Computed values

| Formula | Case | Functional | Remark | Quadrupole coupling C_Q of ¹⁷O [MHz] | Field-gradient asymmetry η |
|---|---|---|---|---|---|
| low-density a-InGaZnO4 model with ρ = 5.24 g·cm⁻³ | O atom (bonded to 1 In, 1 Ga and 1 Zn; 3.31 Å from the defect) at interstitial H (charge +1; as a hydroxyl; nearest metals Zn at 2.4 Å, In at 2.6 Å, In at 2.9 Å, In at 3.1 Å and Ga at 3.2 Å) | DFT-r2SCAN | such values missed their lab check; a learned potential made the glass | 5.02 | 0.25 |